Computed values

Formula & Space group & System & Method & Remark & Weakest principal silicon-29 hyperfine coupling [MHz] & ²⁹Si hyperfine parameter A2 (principal values ordered by magnitude) [MHz] & ²⁹Si A-tensor eigenvalue of greatest magnitude [MHz] \\
\hline
4H-SiC & P63mc, hexagonal & F_C-Sc_Si pair, 4H polytype, charge -1, spin 1/2, on the hexagonal site of Si and the quasi-cubic site of C, about Cs symmetry, nucleus: Si with 3 C at 1.87 to 1.94 Å, 2.84 Å from the atom with the most spin, mean of 2 alike & HSE06 & the isotropic part lacks core polarization & -220 & -225 & -302 \\
diamond cubic Si & Fd-3m, cubic & S_Si-Se_Si pair, charge +1, spin 1/2, about C3v symmetry, nucleus: Si with 4 Si at 2.35 to 2.37 Å, 5.9 Å from the atom with the most spin, mean of 6 alike & HSE06 & probably depends on the cell's size; sensitive to the k-mesh; the isotropic part lacks core polarization & -10.9 & -11.1 & -12.2 \\